(Al, Ta) co-doped rutile TiO₂ with 1 Al and 1 Ta on Ti sites in 8 formula units, lowest-energy configuration found, (001) film under -2% biaxial strain, space group Cm | r2SCAN+rVV10 (remark: not checked against measurements) | largest O displacement magnitude u_max from ideal positions: 0.06 angstrom